gas-phase dissociative electron attachment e⁻ + Mo(EtCp) → Mo + EtCp⁻ | CCSD(T)//ωB97X-D3(BJ) (remark: not checked against measurements) | 0 K thermochemical threshold energy 0.58 eV
tantalum nitride in P-62m, point defect Sᵢ, most stable site, S taken from S2 gas | r²SCAN+rVV10 on rescaled r²SCAN geometries (remark: not checked against measurements; the small cell strains the interstitial, raising its energy) | dissolution energy neglecting zero-point vibrations 3.69 eV | energy of solution corrected for zero-point vibrations using r2SCAN frequencies 3.76 eV
polar orthorhombic (Pca21) Hf0.5Zr0.5O2 with Tb on 12.5% of the cation sites and compensating vacancies on 3.12% of the O sites, stress-free, one quasi-random Hf14Zr14Tb4O62 cell, uniform polarization reversal with oxygen crossing the cation planes, through Pbcm | GGA-PBEsol (remark: not checked against measurements) | polarization reversal barrier 162.5 meV per formula unit | energy difference between the reversed and initial states at fixed dopant positions 23.0 meV per formula unit | spontaneous polarisation along c, taken as half the switched charge 70.0 μC cm⁻²
divanadium nitride in P-31m, vacancy-mediated Ge diffusion, on V's site, paired with a vacancy of V | r²SCAN | germanium Bader net charge in the minimum-energy state -0.82 e | local magnetic moment on Ge in the most stable configuration 0 Bohr magnetons | ground-state relaxation volume 3.3 Å3 | d_min(Ge-V) in the lowest-energy configuration 2.38 Å | d_min(Ge-N) in the lowest-energy configuration 2.92 Å